With r2SCAN meta-GGA, we obtain for a periodically ordered alloy containing 1 Te_Si per 16 Si lattice sites in Si (space group Fd-3m) (charge-neutral Si15Te cell with F-43m symmetry, sheared on the (111) plane in the [11-2] direction, remaining stresses relaxed to zero) a volumetric strain at a shear strain of 38.5% of -5.1 %, a volumetric strain at a shear strain of 42% of -6.1 % and a volumetric strain at a shear strain of 45.5% of -7.2 %. With r2SCAN meta-GGA, we obtain for a periodically ordered alloy containing 1 Ga_In per 4 In lattice sites in InP (space group F-43m) (neutral In3GaP4 supercell, space group P-43m, uniaxial tension along [111], all other stress components relaxed) a volume change at 1% tensile strain of 0.6 %, a volume change at 2.5% tensile strain of 1.5 %, a volume change at 5% tensile strain of 3.0 %, a volume change at 7.5% tensile strain of 4.7 %, a volume change at 10% tensile strain of 6.5 % and a volume change at 12.5% tensile strain of 8.6 %. With r2SCAN meta-GGA, we obtain for cubic Ta (space group Im-3m) ((110)[1-10] shear loading, all other σ_ij = 0) a volumetric strain at a shear strain of 1.4% of 0.0 %, a volumetric strain at a shear strain of 3.5% of 0.0 %, a volumetric strain at a shear strain of 7% of 0.2 %, a volumetric strain at a shear strain of 8.8% of 0.2 %, a volumetric strain at a shear strain of 9.6% of 0.3 % and a volumetric strain at a shear strain of 10.5% of 0.4 %. With r2SCAN meta-GGA, we obtain for Cu (space group Fm-3m) (under a constant hydrostatic pressure of 8 GPa, in tension along [100], other stresses relaxed, stress and strain counted from the hydrostatic state) (remark: past the first instability in r2SCAN) a volume change at 25% tensile strain of 10.9 %, a volume change at 27.5% tensile strain of 12.4 %, a volume change at 30% tensile strain of 14.1 %, a volume change at 32.5% tensile strain of 15.8 %, a volume change at 35% tensile strain of 17.6 % and a volume change at 37.5% tensile strain of 19.4 %. With r2SCAN meta-GGA, we obtain for cubic TiN (space group Fm-3m) (under [210] uniaxial tensile stress) a volume change at 1% tensile strain of 0.6 %, a volume change at 2.5% tensile strain of 1.5 %, a volume change at 5% tensile strain of 2.9 %, a volume change at 7.5% tensile strain of 4.4 % and a volume change at 10% tensile strain of 5.9 %. Calculations on Ru (space group P63/mmc) (in compression along [10-10], other stresses relaxed) with r2SCAN meta-GGA yield a relative volume change at 0.8% compressive strain of -0.4 %, a relative volume change at 2% compressive strain of -1.0 %, a relative volume change at 4% compressive strain of -2.0 %, a relative volume change at 6% compressive strain of -2.9 %, a relative volume change at 8% compressive strain of -3.7 % and a relative volume change at 10% compressive strain of -4.0 %. Calculations on cubic Ge (space group Fd-3m) (tensile axis [100], superimposed isotropic tension held at 2 GPa, remaining stresses relaxed, with the hydrostatically expanded crystal as the stress and strain reference) with r2SCAN meta-GGA yield a volume change at 15% tensile strain of 10.3 %, a volume change at 17.5% tensile strain of 12.1 %, a volume change at 20% tensile strain of 14.0 %, a volume change at 22.5% tensile strain of 15.8 %, a volume change at 25% tensile strain of 17.8 % and a volume change at 27.5% tensile strain of 19.1 %. Calculations on cubic SiC (space group F-43m) (under [100] uniaxial tensile stress) with r2SCAN meta-GGA yield a volume change at 15% tensile strain of 10.2 %, a volume change at 17.5% tensile strain of 12.2 %, a volume change at 20% tensile strain of 14.6 %, a volume change at 22.5% tensile strain of 17.1 %, a volume change at 25% tensile strain of 19.9 % and a volume change at 27.5% tensile strain of 22.9 %. With r2SCAN meta-GGA, we obtain for hexagonal GaN (space group P63mc) (B4 structure, fully relaxed (pure) shear in the (11-22)[-1-123] system) a volumetric strain at a shear strain of 21% of -1.0 %, a volumetric strain at a shear strain of 24.5% of -1.6 %, a volumetric strain at a shear strain of 28% of -2.2 %, a volumetric strain at a shear strain of 29.8% of -2.6 % and a volumetric strain at a shear strain of 31.5% of -3.1 %. Calculations on hexagonal ZrB2 (space group P6/mmm) (AlB2-type crystal, [0001] shear loading on (11-20), cell otherwise free to relax) with r2SCAN meta-GGA (remark: past the first instability in r2SCAN) yield a volumetric strain at a shear strain of 24.5% of 5.9 %, a volumetric strain at a shear strain of 28% of 7.6 %, a volumetric strain at a shear strain of 31.5% of 9.6 % and a volumetric strain at a shear strain of 35% of 11.6 %. With r2SCAN meta-GGA, we obtain for cubic C (space group Fd-3m) (strained along the (110) plane normal, no lateral cell relaxation) a volume change at 18% tensile strain of 18.0 %. With r2SCAN meta-GGA, we obtain for a periodically ordered alloy containing 1 Zn_Ga per 8 Ga lattice sites in GaAs (space group F-43m) (charge-neutral Ga7ZnAs8 cell with F-43m symmetry, sheared on the (111) plane in the [11-2] direction, remaining stresses relaxed to zero) a volumetric strain at a shear strain of 42% of -4.3 % and a volumetric strain at a shear strain of 45.5% of -5.3 %. With r2SCAN meta-GGA, we obtain for tetragonal MoSi2 (space group I4/mmm) (C11b structure, uniaxial [001] tension superimposed on a constant hydrostatic tensile stress of 2 GPa, other stress components relaxed, stress and strain relative to the hydrostatic state) (remark: past the first instability in r2SCAN) a volume change at 10% tensile strain of 6.8 %, a volume change at 12.5% tensile strain of 8.4 %, a volume change at 15% tensile strain of 10.2 %, a volume change at 17.5% tensile strain of 12.0 %, a volume change at 20% tensile strain of 13.9 % and a volume change at 22.5% tensile strain of 15.9 %. Calculations on cubic CoSi2 (space group Fm-3m) (fluorite structure, uniaxial compression along [111], other stress components relaxed) with r2SCAN meta-GGA yield a relative volume change at 0.8% compressive strain of -0.3 %, a relative volume change at 2% compressive strain of -0.9 %, a relative volume change at 4% compressive strain of -1.8 % and a relative volume change at 6% compressive strain of -2.8 %. With r2SCAN meta-GGA, we obtain for cubic CdTe (space group F-43m) ((111)[11-2] shear loading, all other σ_ij = 0) a volumetric strain at a shear strain of 21% of -1.7 %, a volumetric strain at a shear strain of 24.5% of -2.3 %, a volumetric strain at a shear strain of 28% of -3.0 %, a volumetric strain at a shear strain of 31.5% of -3.9 %, a volumetric strain at a shear strain of 35% of -4.8 % and a volumetric strain at a shear strain of 38.5% of -5.7 %. Calculations on a periodically ordered alloy containing 1 Mn_Al per 8 Al lattice sites in AlN (space group P63mc) (hexagonal wurtzite, P3m1-symmetric Al7MnN8 cell with no net charge, shear deformation in the (10-10)[-12-10] system, otherwise stress-free) with r2SCAN meta-GGA yield a volumetric strain at a shear strain of 21% of -2.6 %, a volumetric strain at a shear strain of 21.9% of -3.0 %, a volumetric strain at a shear strain of 22.8% of -3.3 % and a volumetric strain at a shear strain of 24.5% of -4.2 %. Calculations on hexagonal TaN (space group P-6m2) (WC-type crystal, [11-2-3] shear loading on (11-22), cell otherwise free to relax) with r2SCAN meta-GGA yield a volumetric strain at a shear strain of 1.4% of 0.1 %, a volumetric strain at a shear strain of 3.5% of 0.2 %, a volumetric strain at a shear strain of 7% of 0.6 %, a volumetric strain at a shear strain of 10.5% of 1.0 %, a volumetric strain at a shear strain of 14% of 1.5 % and a volumetric strain at a shear strain of 17.5% of 2.1 %. Calculations on Al (space group Fm-3m) (in uniaxial strain normal to (100), lateral lattice held) with r2SCAN meta-GGA (remark: past the first instability in r2SCAN) yield a volume change at 24% tensile strain of 24.0 %, a volume change at 27% tensile strain of 27.0 %, a volume change at 30% tensile strain of 30.0 %, a volume change at 33% tensile strain of 33.0 % and a volume change at 36% tensile strain of 36.0 %. With r2SCAN meta-GGA, we obtain for cubic Ir (space group Fm-3m) (tensile axis [100], superimposed isotropic tension held at 2 GPa, remaining stresses relaxed, with the hydrostatically expanded crystal as the stress and strain reference) a volume change at 1% tensile strain of 0.5 %, a volume change at 2.5% tensile strain of 1.2 %, a volume change at 5% tensile strain of 2.4 %, a volume change at 7.5% tensile strain of 3.8 % and a volume change at 10% tensile strain of 5.1 %. With r2SCAN meta-GGA, we obtain for cubic RuSi (space group Pm-3m) (under [110] uniaxial tensile stress) (remark: past the first instability in r2SCAN) a volume change at 22.5% tensile strain of 13.4 %, a volume change at 25% tensile strain of 15.2 %, a volume change at 27.5% tensile strain of 17.1 % and a volume change at 30% tensile strain of 19.0 %. Calculations on tetragonal IrO2 (space group P42/mnm) (rutile-type structure, in tension along [100], other stresses relaxed) with r2SCAN meta-GGA (remark: run without spin, though a magnetic state lies lower at the highest stress) yield a volume change at 1% tensile strain of 0.1 %, a volume change at 2.5% tensile strain of 0.3 %, a volume change at 5% tensile strain of 0.4 %, a volume change at 7.5% tensile strain of 0.5 %, a volume change at 10% tensile strain of 0.5 % and a volume change at 12.5% tensile strain of 0.5 %. With r2SCAN meta-GGA, we obtain for cubic RuAl (space group Pm-3m) (strained along the (110) plane normal, no lateral cell relaxation) (remark: run without spin, though a magnetic state lies lower at the highest stress) a volume change at 1.2% tensile strain of 1.2 %, a volume change at 3% tensile strain of 3.0 %, a volume change at 6% tensile strain of 6.0 %, a volume change at 9% tensile strain of 9.0 %, a volume change at 12% tensile strain of 12.0 % and a volume change at 15% tensile strain of 15.0 %. Calculations on cubic InSb (space group F-43m) (under [111] uniaxial tensile stress) with r2SCAN meta-GGA yield a volume change at 15% tensile strain of 10.4 %, a volume change at 17.5% tensile strain of 12.8 %, a volume change at 18.8% tensile strain of 14.1 % and a volume change at 20% tensile strain of 15.6 %. With r2SCAN meta-GGA, we obtain for trigonal La2O3 (space group P-3m1) (A-type structure, in tension along [0001], other stresses relaxed) a volume change at 1% tensile strain of 0.5 %, a volume change at 2.5% tensile strain of 1.3 %, a volume change at 5% tensile strain of 2.6 %, a volume change at 7.5% tensile strain of 3.9 %, a volume change at 10% tensile strain of 5.3 % and a volume change at 12.5% tensile strain of 6.7 %. Calculations on cubic NiAl (space group Pm-3m) ((110)[1-11] shear loading, all other σ_ij = 0) with r2SCAN meta-GGA yield a volumetric strain at a shear strain of 33.9% of 1.8 %, a volumetric strain at a shear strain of 35% of 1.9 %, a volumetric strain at a shear strain of 36.8% of 2.0 % and a volumetric strain at a shear strain of 38.5% of 2.1 %. With r2SCAN meta-GGA, we obtain for cubic BN (space group F-43m) ((111)[-1-12] shear loading, all other σ_ij = 0) a volumetric strain at a shear strain of 21% of 1.4 %, a volumetric strain at a shear strain of 23.2% of 2.1 %, a volumetric strain at a shear strain of 24% of 2.4 %, a volumetric strain at a shear strain of 24.5% of 2.6 % and a volumetric strain at a shear strain of 24.9% of 3.3 %. With r2SCAN meta-GGA, we obtain for cubic Pt (space group Fm-3m) ((110)[001] shear loading, all other σ_ij = 0) (remark: a lower, probably false magnetic state was set aside; past the first instability in r2SCAN) a volumetric strain at a shear strain of 17.5% of 2.3 %. Calculations on monoclinic HfO2 (space group P21/c) (baddeleyite phase, a < b < c, β = 100°, equibiaxial tensile strain in the (001) plane, relaxed along the plane normal) with r2SCAN meta-GGA yield a change in volume when biaxially strained by 0.8% of 0.9 %, a change in volume when biaxially strained by 2% of 2.2 %, a change in volume when biaxially strained by 4% of 4.7 %, a change in volume when biaxially strained by 5% of 6.2 %, a change in volume when biaxially strained by 5.5% of 6.9 % and a change in volume when biaxially strained by 5.7% of 7.4 %. With r2SCAN meta-GGA, we obtain for SiO2 (space group P3121) (α-quartz structure, in compression along [0001], other stresses relaxed) a relative volume change at 0.8% compressive strain of -0.6 %, a relative volume change at 2% compressive strain of -1.4 %, a relative volume change at 4% compressive strain of -2.6 %, a relative volume change at 6% compressive strain of -3.4 %, a relative volume change at 8% compressive strain of -4.2 % and a relative volume change at 10% compressive strain of -4.6 %. Calculations on rhombohedral Al2O3 (space group R-3c) (corundum-type, isotropic in-plane tensile strain in (10-10), zero stress normal to the plane) with r2SCAN meta-GGA (remark: past the first instability in r2SCAN) yield a change in volume when biaxially strained by 9.4% of 14.8 %, a change in volume when biaxially strained by 9.8% of 15.4 %, a change in volume when biaxially strained by 10% of 15.8 %, a change in volume when biaxially strained by 10.2% of 16.2 %, a change in volume when biaxially strained by 10.5% of 16.8 % and a change in volume when biaxially strained by 11% of 18.0 %. With r2SCAN meta-GGA, we obtain for W (space group Im-3m) (in tension along [100], other stresses relaxed) a volume change at 1% tensile strain of 0.5 %, a volume change at 2.5% tensile strain of 1.2 %, a volume change at 5% tensile strain of 2.3 %, a volume change at 7.5% tensile strain of 3.2 %, a volume change at 10% tensile strain of 4.1 % and a volume change at 12.5% tensile strain of 4.6 %. Calculations on TiSi2 (space group Fddd) (C54 structure, axes b < a < c, in biaxial tension in (010), equal strains in the plane, free along its normal) with r2SCAN meta-GGA yield a change in volume when biaxially strained by 0.8% of 1.4 %, a change in volume when biaxially strained by 2% of 3.4 %, a change in volume when biaxially strained by 4% of 6.9 %, a change in volume when biaxially strained by 6% of 10.4 % and a change in volume when biaxially strained by 8% of 13.9 %.